Compound; Symmetry; Case; Method; Na nearest-neighbour distance at the dislocation core (q = +1) [Å]; q_Löwdin(Na) at the dislocation core, defect charge q = +1 [e]; Distance r from the core center, most stable site, charge state +1 [Å]; Excess Voronoi volume, in the undecorated dislocation core, of the lowest-energy site for defect charge +1 [%]
gallium mononitride; P63mc; sodium interstitial at an a-type edge dislocation threading along [0001], Burgers vector 1/3⟨11-20⟩, line along [0001], glide plane (1-100), core structure: 5/7 ring, one defect per 10.4 Å of line; DFT-r2SCAN; 2.24; 0.84; 1.3; 4.6